When Hg3Se2F2 (I2_13) is calculated with r2SCAN+SOC, the SOC-corrected r2SCAN band gap is 2.09 eV.
We ran r2SCAN+SOC on C8H6Br4 (P-1) and found that its SOC-corrected r2SCAN band gap is 3.12 eV.
When C8H16Cl5NbO2 (P-1) is calculated with r2SCAN+SOC, the SOC-corrected r2SCAN band gap is 2.70 eV.
We ran r2SCAN+SOC on Sb5O6(PO4) (P2_12_12_1) and found that its SOC-corrected r2SCAN band gap is 3.59 eV.
When magnesium tantalum platinum antimonide (Mg2TaPt3Sb3) (Cc) is calculated with r2SCAN+SOC, the SOC-corrected r2SCAN band gap is 0.12 eV.
We ran r2SCAN+SOC on copper scandium neptunium oxide (CuSc2NpO8) (C2/m) (remark: Its Cu is formally divalent, but has no moment here. Opposed spins weren't tried, and may lie lower and have a far wider gap, so this state and its values may be false) and found that its SOC-corrected r2SCAN band gap is 0.53 eV.
When C12H10Cl2HgN2 (P-1) is calculated with r2SCAN+SOC, the SOC-corrected r2SCAN band gap is 2.25 eV.
When BiCu3Co4O12 (Im-3) is calculated with r2SCAN+SOC, the SOC-corrected r2SCAN band gap is 0.11 eV.
We ran r2SCAN+SOC on lithium lanthanum chloride (LiLaCl4) (I4_1/a) and found that its SOC-corrected r2SCAN band gap is 4.52 eV.
We ran r2SCAN+SOC on Cs2(AsF6)Cl (R-3m) and found that its SOC-corrected r2SCAN band gap is 4.00 eV.
When tricalcium diphosphide (C2/m) is calculated with r2SCAN+SOC, the SOC-corrected r2SCAN band gap is 2.04 eV.
We ran r2SCAN+SOC on HgAsP (P3m1) and found that its SOC-corrected r2SCAN band gap is 0.46 eV.